Computed values

Formula, Symmetry, System, Functional, % of heat-carrying phonon scattering from 4ph processes, Percentage of lattice thermal conductivity from wave-like tunnelling
GaPO3S, "P1, No. 1", at a temperature of 300 K, DFT (r2SCAN), 10, 1
lithium dihydrogen phosphate (LiH2PO4), "Pna2_1, No. 33", at a temperature of 300 K, DFT (r2SCAN), 9, 13
K2Ni(CO3)2·4H2O, P21/c, at 300 K, r2SCAN+U+rVV10, 10, 36
AgSc(SeO4)2, "C2/m, No. 12", at a temperature of 300 K, DFT (r2SCAN), 12, 28